Computed values

- Ag₂Cu₃NiSn₂ (space group Pm, no. 6), under biaxial strain of +3% in the (100) plane: DFT (PBE) computed bandgap energy 0.0 eV
- manganese(IV) oxide (space group P4₂nm, no. 102), under biaxial strain of +3% in the (001) plane: DFT (r2SCAN) magnetic moment 0.0 μ_B/atom
- Ru₃Ag (space group Cmmm, no. 65): DFT (r2SCAN) near-Fermi-level density of states (DOS, window half-width ≈ 0.2 eV) 1.299 states/eV per atom, average v_F 3.633 10⁵ m/s
- siderite (FeCO3) (space group R-3c), +0.8% biaxial strain in the (0001) plane: DFT (PBEsol) magnetic moment 0.8 μ_B/atom
- TaHfSe4 (space group P-6m2): rev-vdW-DF2 near-Fermi-level density of states (DOS, window half-width ≈ 0.2 eV) 0.500 states/eV per atom, G_H 24.80 GPa, VRH Young's modulus 62.47 GPa, elastic stiffness constant C11 134.8 GPa, elastic stiffness constant C12 60.13 GPa, elastic stiffness constant C13 10.29 GPa
- BaPbHf₂O₆ (space group Pmm2, no. 25): r2SCAN+rVV10 computed bandgap energy 4.1 eV
- SnPtS2Se2 (space group P3m1): rVV10 formation energy per atom -0.4 eV per atom
- Ge2Si (space group Imma), +2.25% shear strain between [001] and [100]: DFT (PBEsol) ΔE vs. the undeformed cell 2.273 meV per atom, τ 1.486 GPa
- rhombohedral BiAlO₃, under biaxial strain of -1.5% in the (0001) plane: r2SCAN+D4 harmonic average of the effective mass of holes over crystal directions 1.668 m0, ΔE vs. the undeformed cell 7.319 meV per atom, ⟨σ_∥⟩ (tension positive) -6.942 GPa
- Nb₂Si₃C₃Sn₂ (space group P3m1, no. 156): DFT (PBEsol) near-Fermi-level density of states (DOS, window half-width ≈ 0.2 eV) 0.663 states/eV per atom
- RbAgS (space group I4/mmm): DFT (PBE) harmonic average of the effective mass of holes over crystal directions 1.396 m0
- hexagonal close-packed columbium: SevenNet-l3i5 (machine-learned potential) (remark: without LO-TO splitting) highest optical phonon frequency at Γ 190 cm⁻¹
- Sc₂In₃GaN₆ (space group P4mm, no. 99): SCAN computed minimum direct band gap 0.676 eV
- Ga₂Al₂SnO₈ (space group C2/m, no. 12): mBJ CBM effective mass 0.43 m0
- Sn3Sb2 (space group Pn-3m), -1% biaxial strain in the (001) plane: DFT (PBE) (remark: doubtful: the k-mesh, or the interpolation on it, may be too coarse) near-Fermi-level density of states (DOS, window half-width ≈ 0.2 eV) 0.330 states/eV per atom
- KBiTe2 (space group R-3m): SevenNet-0 (machine-learned potential) volume 38 A^3/atom
- TaPt₂S₄Se₂ (space group P-3m1, no. 164): PET-OMat-S (machine-learned potential) (remark: doubtful: it includes the strain energy of another functional's geometry) formation energy per atom -0.5 eV per atom
- ordered TiGa₀.₅Al₀.₅ (space group Pmmm, no. 47), under biaxial strain of +1% in the (001) plane: DFT (PBE) volume 16 A^3/atom
- ordered Sr₀.₅Ca₀.₅TiO₃ (space group Amm2, no. 38): DFT (PBE) volume 12 A^3/atom
- Ba₂SrSn₃O₉ (space group Cmmm, no. 65): DFT (PBEsol) computed bandgap energy 1.0 eV
- CaHg₂Bi₂ (space group P-3m1, no. 164): DFT (PBEsol) near-Fermi-level density of states (DOS, window half-width ≈ 0.2 eV) 0.315 states/eV per atom
- hcp Ge (space group P63/mmc): DFT (PBEsol) near-Fermi-level density of states (DOS, window half-width ≈ 0.2 eV) 0.421 states/eV per atom
- TaRhIr2 (space group P4/mmm): WC computed bandgap energy 0.0 eV
- PtAg3 (space group Pm-3m), +0.75% biaxial strain in the (001) plane: DFT (PBEsol) near-Fermi-level density of states (DOS, window half-width ≈ 0.2 eV) 0.335 states/eV per atom, average v_F 8.462 10⁵ m/s, ΔE vs. the undeformed cell 0.668 meV per atom, ⟨σ_∥⟩ (tension positive) 0.885 GPa